DFT results

Compound	Method	Result
rhombohedral BaTiF$_{6}$(10$\bar{1}$0)/ferroelectric orthorhombic HfO$_{2}$(100) heterostructure	r2SCAN+rVV10 with HSE06 band edges	band offset VBM(BaTiF$_{6}$) − VBM(HfO$_{2}$) -2.55 eV; band offset CBM(BaTiF$_{6}$) − CBM(HfO$_{2}$) -1.95 eV
cubic InP(110) with a high-temperature BaSiO$_{3}$(001) overlayer	r2SCAN+rVV10	work of separation (WoS) 0.461 J m⁻²; shortest interatomic distance across the interface 2.18 Å; interface dipole Δ -1.65 eV